We ran r²SCAN+U shifted to the HSE06 gap on MnNa4TeO6 (space group C2) and found that its refractive index at long wavelengths is 1.75, its electronic permittivity is 3.07, its refractive index at 589 nm is 1.78, its birefringence at long wavelengths is 0.037, its birefringence at 589 nm is 0.043 and its onset of direct absorption at 1 per μm is 4.02 eV.